Computed values

Compound; System; Functional; Remark; Result
C_Si at the (114)[1-10] symmetric tilt grain boundary in C11b WSi2; substituting on the most compressed Si site, one solute atom per 0.82 nm²; DFT-r2SCAN; "not checked against measurements; the solute relaxes over 1 Å off that site"; E_seg relative to a substitutional site in bulk WSi2 (negative if bound) -2.28 eV
Cl substituting for Si at the tetragonal WSi2(110)/Ti-terminated TiN(111) coincidence interface; one solute atom per 0.71 nm², matched at 4:9 surface cells, rotated by 0.2°, TiN strained by 1.2% and 0.4%; RPBE; "not checked against measurements; an idealized interface, with no sites tried inside the TiN"; impurity segregation energy at the most favourable site with respect to a substitutional lattice site in bulk WSi2 (negative = exothermic) -1.52 eV